Calculated properties

Within r²SCAN, ZnAu₂Ti in #123 is found to have a calculated VBM–CBM gap of 0.00 eV.

Within HSE, Tc₂LaBa₃O₉ in #194 is found to have a calculated VBM–CBM gap of 0.00 eV.

NpSr₂N₃ in #36 was studied in HSE, where its calculated VBM–CBM gap equals 2.04 eV.

Within HSE, USb2S6 in C2/m is found to have a calculated VBM–CBM gap of 1.07 eV.

ZnV₂ in #11 was studied in r²SCAN, where its calculated VBM–CBM gap equals 0.00 eV.

Within r²SCAN+U, Bi3MoO7 in C2 is found to have a calculated VBM–CBM gap of 1.58 eV.

Within HSE, VLa₂N₂ in #12 is found to have a calculated VBM–CBM gap of 0.00 eV.

AlZn₂Au₂ in #59 was studied in r²SCAN, where its calculated VBM–CBM gap equals 0.00 eV.